Task: estimate the HSE06 result for stannite Cu$_{2}$CdSiTe$_{4}$ (No. 121) (-2% uniaxial strain parallel to [100]).
Answer: theoretical band gap 1.29 eV

Task: estimate the HSE06 result for Ge$_{2}$Si$_{2}$C (No. 160) (under biaxial strain of +1.2% in the (0001) plane).
Answer: theoretical band gap 0.00 eV

Q: What does HLE16 give for AlB$_{2}$N$_{2}$P (No. 119) (+3% uniaxial strain parallel to [110])?
A: The theoretical band gap is 1.78 eV.

Q: What does HSE06+D3 give for Al4SeS3Cl4 (P3m1)?
A: The theoretical band gap is 4.89 eV.

Q: What does HSE06 give for ZrFeRhGa (No. 216) (under biaxial strain of -0.75% in the (001) plane) (remark: doubtful)?
A: The theoretical band gap is 0.81 eV.

Q: What does rVV10 give for SrCu$_{4}$P$_{2}$ (No. 166)?
A: The theoretical band gap is 0.00 eV.

Q: What does HSE06 give for SrCa$_{5}$Ge$_{2}$O$_{2}$ (No. 139)?
A: The theoretical band gap is 0.31 eV.

Task: estimate the HISS result for Ni$_{2}$Co$_{3}$Pd (No. 187).
Answer: theoretical band gap 0.00 eV

Q: What does BEEF-vdW give for Zr4Zn3In (P4/mmm) (on the lattice of Zr4Au3In)?
A: The theoretical band gap is 0.00 eV.

Q: What does LDA give for stannite Cu$_{2}$HgSiTe$_{4}$?
A: The theoretical band gap is 0.00 eV.

Task: estimate the GW (G0W0 from r2SCAN) result for Rb$_{4}$H$_{3}$Cl (No. 221).
Answer: theoretical band gap 5.44 eV

Q: What does DD-RSH-CAM give for CsAuS (No. 63)?
A: The theoretical band gap is 3.68 eV.

Q: What does HISS give for ZrGeSb (P4/nmm) (-1% uniaxial strain along [001])?
A: The theoretical band gap is 0.00 eV.

Task: estimate the optPBE-vdW result for MoFe4 (I4/m).
Answer: theoretical band gap 0.00 eV

Q: What does HSE06 give for FeGa$_{2}$ (No. 70)?
A: The theoretical band gap is 0.68 eV.

Task: estimate the HSE06 result for K2SnSe3 (P-1) (-0.5% biaxial strain in the (001) plane).
Answer: theoretical band gap 2.65 eV